Simulation summary

At the r²SCAN+rVV10 level, vacancy-compensated Lu-doped Pca2₁ Hf0.5Zr0.5O2, Lu on 6.25% of cation sites and vacancies on 1.56% of O sites ((111) film at -2% biaxial strain, one quasi-random Hf15Zr15Lu2O63 cell, uniform polarization reversal with the polar and spacer layers swapping roles) shows an anion switching displacement relative to the cations (mean) of 0.570 Å and an effective anion charge averaged over the switching path of -1.97 e.
At the r²SCAN+rVV10 level, a Ti adatom on Nb(110) (remark: functionals disagree on its spin) shows a d(ad–Nb), shortest, most stable site of 2.58 Å, a vertical adatom height in the most favourable adsorption site, referenced to the clean surface's outermost atom of 1.90 Å, a Bader charge q in the most favorable site of 0.45 e and an adatom spin moment magnitude (Hirshfeld) at the preferred adsorption site of 1.51 Bohr magnetons.
At the HSE06 on r²SCAN geometries level, a Ga atom (bonded to 5 O at 1.86 to 1.96 Å) in a-InGaZnO (In:Ga:Zn = 1:2:1) (defect-free, quenched sample 5) (remark: such values missed their lab check; a learned potential made the glass) shows a gallium-71 quadrupolar coupling C_Q of 8.2 MHz.
According to r²SCAN ΔSCF on r²SCAN+rVV10 geometries, a surface O atom (bonded to Si, and to V of the adsorbate; 0.3 Å below the adsorbate-free surface's top heavy atom) beside the adsorbed product of the step O-VO(OiPr)2* + H2O → O-V(OH)2(OiPr)2* (earlier: VO(OiPr)3 binds at O-H and loses OiPr as iPrOH) on (101) surface of α-cristobalite SiO2 with a single-silanol density of 4.9 nm⁻² (coverage 0.61 per nm²) (remark: its lab check passed, but had no case like this; the product may have lower forms) has an O 1s binding energy (referenced to the vacuum level of the adsorbate-free surface, calibrated to one measured line) of 536.89 eV, a ΔBE(O 1s) vs. the substrate peak of -1.08 eV, an O 1s core-level shift excluding final-state screening, relative to the same line of the substrate of 0.04 eV and a ΔBE_final(O 1s) vs. substrate peak of -1.12 eV.
According to HSE06, S replacing As complexed with interstitial H in gallium arsenide GaAs (charge +1, spin 1/2, about C3v symmetry, nucleus: Ga with 1 H at 1.76 Å and 3 As at 2.42 Å, 3.36 Å from the atom with the most spin) (remark: this charge is never the stable one; the isotropic part lacks core polarization) has a ⁶⁹Ga isotropic hyperfine coupling of 423 MHz and an anisotropic part (A∥ − a_iso)/2 of the ⁶⁹Ga hyperfine interaction of 89.1 MHz.
According to HSE06, Al on Hf's site next to interstitial H in HfO2 in Pca21 (charge +1, spin 1/2, about C1 symmetry, nucleus: H with 1 O at 0.98 Å and 1 Hf at 2.45 Å, part of the defect, 3.33 Å from the atom with the most spin) (remark: a lower, rearranged state exists; the electron may be partly the host's own) has an eigenvalue of A(¹H) closest to zero of -0.30 MHz, a ¹H hyperfine parameter A2 (principal values ordered by magnitude) of -3.00 MHz and a largest-magnitude principal value of the ¹H hyperfine tensor of 4.17 MHz.
At the HSE06 on r²SCAN+rVV10 geometries level, a bilayer of GaSe-type Ga2SSe (Se-Ga-Ga-S from the bottom) on HfS2 in AbC BccB stacking (sites lettered from the bottom, anions in capitals, strained to a common lattice) (remark: not checked against measurements) shows a valence band edge Ev relative to the upper vacuum level (at fractional position 0.21 along the line from Γ to K) of -6.607 eV, a fraction of the VBM state localized on layer 1 from the bottom of 9 %, a fraction of the VBM state localized on layer 2 from the bottom of 91 %, a CBM at M vs. vacuum (top surface) of -5.120 eV, a layer-projected weight of the conduction band minimum (CBM) on layer 1 from the bottom of 100 % and a layer-projected weight of the conduction band minimum (CBM) on layer 2 from the bottom of 0.00 %.
According to harmonic transition-state theory on r²SCAN+rVV10//rev-vdW-DF2, the reaction Ir(cyclo[CCHCHCHCH])(C2H4)2* → Ir(C2H4)2* + cyclo[CCHCHCHCH]* on Ir(100) (remark: the same calculation in rev-vdW-DF2 missed its lab check on barriers; an adsorbate's ring lies on the surface, and has nearly left its metal) has a base-10 logarithm of the forward reaction rate constant in s⁻¹ at 200 °C of 7.9, a base-10 logarithm of the forward reaction rate constant in s⁻¹ at 300 °C of 8.8 and a base-10 logarithm of the forward reaction rate constant in s⁻¹ at 400 °C of 9.4.
According to HSE06 on r²SCAN geometries, an O atom (bonded to 2 Ga and 2 Zn; 3.47 Å from the defect) at an O vacancy holding two H (charge 0; as two H on metals; the missing O was bonded to 2 Ga and 1 Zn; nearest metals Ga at 1.8 Å, Ga at 1.9 Å, Zn at 2.4 Å, Zn at 2.6 Å and Ga at 3.4 Å) in amorphous Ga-Zn oxide (Ga:Zn = 1:1) (remark: such values missed their lab check; a learned potential made the glass; includes a lasting rearrangement of the glass; the sign means little, as η is near 1) has a NQCC C_Q for ¹⁷O of 3.15 MHz.
According to r2SCAN, a Zn atom (bonded to 4 O; to 5 O without the defect; 2.46 Å from the defect) at an O vacancy (charge +2; the missing O was bonded to 2 In and 2 Zn; nearest metals In at 2.2 Å, Zn at 2.5 Å, Zn at 2.5 Å, Zn at 2.9 Å and Zn at 3.2 Å) in a-InGaZnO (In:Ga:Zn = 5:1:6) (remark: such values missed their lab check; a learned potential made the glass; includes a lasting rearrangement of the glass) has a QCC C_Q for Zn-67 of 18.6 MHz and an asymmetry parameter η of the electric field gradient tensor of 0.75.
At the LC-ωPBE-D3(BJ)/SMD//B3LYP-D4 level, the aqueous cleavage of the Si-C bond of SiF3-CH2F (a cluster model of a low-k film, as made or after a plasma) by OH⁻ (3 further explicit waters, etchant at 1 mol/L, associative path) (remark: this method missed its lab check) shows a Gibbs free energy barrier at 25 °C (largest rise from the reactants or any preceding minimum) of 137.3 kJ/mol and a log10 k (Eyring, per bond, k in s⁻¹, 25 °C, 1 M etchant) of -11.3.
At the rev-vdW-DF2 level, the reaction MoH2Cp2(g) + 7 NH3(g) → MoN(s) + 2 C2H2(g) + 6 HCN(g) + 23/2 H2(g) (remark: this method missed its lab check, putting depositions too far uphill) shows an electronic energy change of the reaction, ΔE of 16.18 eV, a ΔG_rxn (200 °C, each gas at 1 bar) of 6.05 eV, a ΔG_rxn (300 °C, each gas at 1 bar) of 4.48 eV and a ΔG_rxn (400 °C, each gas at 1 bar) of 2.89 eV.
According to r2SCAN, O replacing N complexed with S replacing N in aluminum nitride AlN (in its lowest form at each charge) (remark: not checked against measurements) has a lowest principal value of the force dipole tensor at defect charge q = 0 (positive when it dilates the crystal) of 16.7 eV, a median of the three elastic dipole tensor eigenvalues for the defect with charge 0 (positive when the crystal tends to expand) of 19.2 eV and an elastic dipole tensor, max. principal value (q = 0, > 0 for expansion) of 30.6 eV.
At the rev-vdW-DF2 on r²SCAN+rVV10 geometries level, an isolated C atom on unsupported monolayer WSe2 (1H phase) with one upper-surface Se vacancy (remark: r2SCAN+rVV10 missed the one such barrier measured; bonds of the sheet break open; only between two bound sites, not for getting free; partly strain, at r2SCAN+rVV10's lattice constant) shows an activation energy for crossing the sheet downward from its landing site of 4.90 eV and a barrier to pass through the sheet from where it lands, from below of 0.74 eV.
According to LAK on r²SCAN geometries, an O atom (neighbours Zn at 1.90 Å (which has 4 O), Zn at 1.93 Å (4 O), Zn at 1.97 Å (3 O), Zn at 1.98 Å (4 O); 2.95 Å from the defect) at interstitial H (charge -1; as H on metal; nearest metals Zn at 1.6 Å, Zn at 1.8 Å, Zn at 2.9 Å, In at 2.9 Å and In at 3.1 Å) in amorphous In-Zn oxide (In:Zn = 2:1) (remark: such values missed their lab check; a learned potential made the glass; usually not the lowest form at this charge) has a NQCC C_Q for ¹⁷O of 1.03 MHz and an asymmetry parameter η of the electric field gradient tensor of 0.62.
According to DD-r²SCAN, Re replacing Ga in gallium phosphide GaP (net spin 1 μB at charge +1 and 0 μB at charge 0) (remark: from an extrapolated curve; such barriers missed their lab check, and real ones can be far lower) has an Eb,p (classical, CC diagram, q = 0 before capture) of 0.33 eV.